crystal, case, method, minimum C–H bond length [angstrom], longest C–H bond length [angstrom], d_C-N [angstrom], height above the topmost non-hydrogen atom of the adsorbate-free surface [angstrom]
pristine TiN(100), "C atom (bonded to 3 H and N) of intact adsorbed HNEtMe, areal coverage of 0.86 per square nanometer", r2SCAN+rVV10, 1.09, 1.10, 1.47, 3.0